1. rhombohedral perovskite KNbO3: PBEsol conduction-band effective mass 0.67 m₀
2. ScLaSe3 (space group P21/m): r²SCAN conduction-band effective mass 0.94 m₀
3. monoclinic Na2ScAsSe2S2 (space group P2/m): HSE06 (remark: doubtful) conduction-band effective mass 0.27 m₀
4. monoclinic SrTa2O6 (space group C2/m): r²SCAN conduction-band effective mass 1.15 m₀
5. triclinic C28H26Pb2 (space group P-1): rVV10 (remark: doubtful: two programs disagree under rVV10) conduction-band effective mass 2.31 m₀
6. tetragonal C5H5NO (space group P4_12_12), at 6 gigapascals: rVV10 (remark: doubtful) conduction-band effective mass 2.06 m₀
7. triclinic C14H14Cl2N2OZn (space group P-1), at 1 gigapascals: LDA (remark: doubtful) conduction-band effective mass 5.48 m₀
8. triclinic C34H44 (space group P-1): r2SCAN+rVV10 (remark: doubtful: the cell isn't fully relaxed) conduction-band effective mass 4.48 m₀
9. Li2TeBr6 (space group R-3): HSE06+D3(BJ) (remark: doubtful) conduction-band effective mass 1.03 m₀
10. C6Br6 (space group P21/c): rVV10 conduction-band effective mass 0.54 m₀
11. rhombohedral NaCl (space group R3m), lattice fixed to that of AgCl: HLE17 conduction-band effective mass 0.54 m₀
12. orthorhombic K3NbSe2Te2 (space group Fmm2): HSE06 conduction-band effective mass 0.97 m₀
13. monoclinic C18H10Cl2O2Te2 (space group P2_1/c): rVV10 conduction-band effective mass 2.19 m₀
14. monoclinic Al7P6Sb (space group Cm), at 0.5 gigapascals: PBEsol (remark: doubtful) conduction-band effective mass 0.32 m₀
15. rhombohedral Li3NbS3Se (space group R3m): LDA conduction-band effective mass 1.56 m₀
16. triclinic C4H8N10O8 (space group P-1), at 6 gigapascals: r2SCAN+D3(BJ) (remark: doubtful) conduction-band effective mass 3.73 m₀